Calculated properties

Compound & Space group & Method & Result \\
\hline
ZnMnAsO$_{6}$ & P$\bar{3}$1c, No. 163 & r2SCAN+U & √⟨u_c²⟩ of Zn at 298 K 0.086 Å; rms displacement of Zn perpendicular to c at 298 K 0.087 Å; √⟨u_c²⟩ of Mn at 298 K 0.072 Å; rms displacement of Mn perpendicular to c at 298 K 0.062 Å; √⟨u_c²⟩ of As at 298 K 0.067 Å; rms displacement of As perpendicular to c at 298 K 0.068 Å \\
CsK$_{4}$I$_{5}$ & Immm, No. 71 & r2SCAN+rVV10 & I a-axis RMS displacement at 298 K 0.188 Å; root mean square displacement (RMSD) of I along the crystallographic b axis at 298 K 0.191 Å; √⟨u_c²⟩ of I at 298 K 0.185 Å \\
CrF3 & R-3c & r2SCAN+U & √⟨u_c²⟩ of Cr at 298 K 0.066 Å; rms displacement of Cr perpendicular to c at 298 K 0.070 Å; √⟨u_c²⟩ of F at 298 K 0.098 Å; rms displacement of F perpendicular to c at 298 K 0.094 Å \\
Sr$_{4}$MnF$_{10}$ & I4/m, No. 87 & r2SCAN+U & √⟨u_c²⟩ of Sr at 298 K 0.087 Å; rms displacement of Sr perpendicular to c at 298 K 0.085 Å; √⟨u_c²⟩ of Mn at 298 K 0.100 Å; rms displacement of Mn perpendicular to c at 298 K 0.101 Å; √⟨u_c²⟩ of F at 298 K 0.120 Å; rms displacement of F perpendicular to c at 298 K 0.117 Å \\
BaSn$_{3}$S$_{6}$ & P2$_{1}$/m, No. 11 & r2SCAN+rVV10 & S a-axis RMS displacement at 298 K 0.111 Å; root mean square displacement (RMSD) of S along the crystallographic b axis at 298 K 0.103 Å; √⟨u_c²⟩ of S at 298 K 0.112 Å \\
Mg2MnHfO6 & R3 & r2SCAN+U & √⟨u_c²⟩ of Mg at 298 K 0.074 Å; rms displacement of Mg perpendicular to c at 298 K 0.067 Å; √⟨u_c²⟩ of Mn at 298 K 0.052 Å; rms displacement of Mn perpendicular to c at 298 K 0.050 Å; √⟨u_c²⟩ of Hf at 298 K 0.055 Å; rms displacement of Hf perpendicular to c at 298 K 0.055 Å \\
Al$_{2}$TiBr$_{8}$ & Pnnm, No. 58 & r2SCAN+U+rVV10 & Al a-axis RMS displacement at 298 K 0.127 Å; root mean square displacement (RMSD) of Al along the crystallographic b axis at 298 K 0.149 Å; √⟨u_c²⟩ of Al at 298 K 0.174 Å; Ti a-axis RMS displacement at 298 K 0.124 Å; root mean square displacement (RMSD) of Ti along the crystallographic b axis at 298 K 0.145 Å; √⟨u_c²⟩ of Ti at 298 K 0.173 Å \\
RbNdW$_{2}$O$_{8}$ & C2/c, No. 15 & r²SCAN & Rb a-axis RMS displacement at 298 K 0.114 Å; root mean square displacement (RMSD) of Rb along the crystallographic b axis at 298 K 0.112 Å; √⟨u_c²⟩ of Rb at 298 K 0.111 Å; Nd a-axis RMS displacement at 298 K 0.073 Å; root mean square displacement (RMSD) of Nd along the crystallographic b axis at 298 K 0.064 Å; √⟨u_c²⟩ of Nd at 298 K 0.069 Å \\
Ba$_{3}$Pt$_{4}$Al$_{4}$ & Cmcm, No. 63 & r²SCAN & Ba a-axis RMS displacement at 298 K 0.127 Å; root mean square displacement (RMSD) of Ba along the crystallographic b axis at 298 K 0.162 Å; √⟨u_c²⟩ of Ba at 298 K 0.143 Å; Pt a-axis RMS displacement at 298 K 0.112 Å; root mean square displacement (RMSD) of Pt along the crystallographic b axis at 298 K 0.119 Å; √⟨u_c²⟩ of Pt at 298 K 0.119 Å \\
Mg2CdSeS2 & Cmc21 & r2SCAN+rVV10 & Mg a-axis RMS displacement at 298 K 0.119 Å; root mean square displacement (RMSD) of Mg along the crystallographic b axis at 298 K 0.116 Å; √⟨u_c²⟩ of Mg at 298 K 0.124 Å; Cd a-axis RMS displacement at 298 K 0.125 Å; root mean square displacement (RMSD) of Cd along the crystallographic b axis at 298 K 0.132 Å; √⟨u_c²⟩ of Cd at 298 K 0.141 Å \\
Sc$_{3}$C$_{4}$ & P4/mnc, No. 128 & r²SCAN & √⟨u_c²⟩ of Sc at 298 K 0.065 Å; rms displacement of Sc perpendicular to c at 298 K 0.064 Å; √⟨u_c²⟩ of C at 298 K 0.080 Å; rms displacement of C perpendicular to c at 298 K 0.073 Å \\
Sr$_{2}$Bi$_{2}$O$_{2}$Te$_{3}$ & C2/m, No. 12 & r2SCAN+rVV10 & Sr a-axis RMS displacement at 298 K 0.112 Å; root mean square displacement (RMSD) of Sr along the crystallographic b axis at 298 K 0.106 Å; √⟨u_c²⟩ of Sr at 298 K 0.109 Å; Bi a-axis RMS displacement at 298 K 0.113 Å; root mean square displacement (RMSD) of Bi along the crystallographic b axis at 298 K 0.103 Å; √⟨u_c²⟩ of Bi at 298 K 0.098 Å \\
Ba3InCl3F6 & P63/m & r²SCAN & √⟨u_c²⟩ of Ba at 298 K 0.095 Å; rms displacement of Ba perpendicular to c at 298 K 0.101 Å; √⟨u_c²⟩ of In at 298 K 0.081 Å; rms displacement of In perpendicular to c at 298 K 0.097 Å; √⟨u_c²⟩ of Cl at 298 K 0.107 Å; rms displacement of Cl perpendicular to c at 298 K 0.148 Å \\
Al$_{2}$CrS$_{4}$ & P$\bar{1}$, No. 2 & r²SCAN & S a-axis RMS displacement at 298 K 0.086 Å; root mean square displacement (RMSD) of S along the crystallographic b axis at 298 K 0.079 Å; √⟨u_c²⟩ of S at 298 K 0.085 Å \\
RbCuC2 & P42/mmc & r²SCAN & √⟨u_c²⟩ of Rb at 298 K 0.176 Å; rms displacement of Rb perpendicular to c at 298 K 0.204 Å; √⟨u_c²⟩ of Cu at 298 K 0.230 Å; rms displacement of Cu perpendicular to c at 298 K 0.152 Å; √⟨u_c²⟩ of C at 298 K 0.212 Å; rms displacement of C perpendicular to c at 298 K 0.152 Å \\
PdAlCrO$_{6}$ & P4$_{2}$nm, No. 102 & r²SCAN & √⟨u_c²⟩ of O at 298 K 0.058 Å; rms displacement of O perpendicular to c at 298 K 0.068 Å \\